Computed values

Within r²SCAN, the Ba_{Hf}–Nb_{Hf} pair in monoclinic hafnia [P2_1/c, #14] (lowest-energy configuration for each charge state) (remark: the pair may not be bound; the supercell may bias an open shell's anisotropy; not checked against measurements) is found to have a lowest principal value of the elastic dipole tensor for q = -3, EF = E_VBM (positive = expansive) of 18.7 eV, a second-largest principal value of the elastic dipole tensor Pij at q = -3 with the Fermi level at the valence band edge (positive sign for expansion) of 27.5 eV and a maximum principal elastic dipole, charge -3, EF − E_VBM = 0 (positive for expansion) of 40.9 eV.

Within r²SCAN, the F_{O}–Zn_{Al} pair in alpha-aluminum oxide (lowest-energy configuration for each charge state) (remark: not checked against measurements) is found to have a lowest eigenvalue of the elastic dipole tensor in charge state 0 (positive for lattice expansion) of 6.9 eV, an intermediate eigenvalue of the elastic dipole tensor in charge state 0 (positive for lattice expansion) of 9.7 eV and a maximum eigenvalue of the elastic dipole tensor Pij for q = 0 (positive = expansive) of 11.4 eV.

The Sn_{Si}–H_{i} pair in α-quartz silicon dioxide [P3_221, #154] (lowest-energy configuration for each charge state) was studied in HSE06 (remark: not checked against measurements), where its lowest principal value of the elastic dipole tensor for q = +1, EF = E_VBM (positive = expansive) equals -1.0 eV, its second-largest principal value of the elastic dipole tensor Pij at q = +1 with the Fermi level at the valence band edge (positive sign for expansion) equals 1.4 eV and its maximum principal elastic dipole, charge +1, EF − E_VBM = 0 (positive for expansion) equals 5.3 eV.

Within r²SCAN, Se on Si's site next to interstitial O in diamond cubic Si [Fd-3m] (in its lowest form at each charge) is found to have a lowest principal value of the elastic dipole tensor for q = +1, EF = E_VBM (positive = expansive) of 5.3 eV, a second-largest principal value of the elastic dipole tensor Pij at q = +1 with the Fermi level at the valence band edge (positive sign for expansion) of 6.9 eV and a maximum principal elastic dipole, charge +1, EF − E_VBM = 0 (positive for expansion) of 18.0 eV.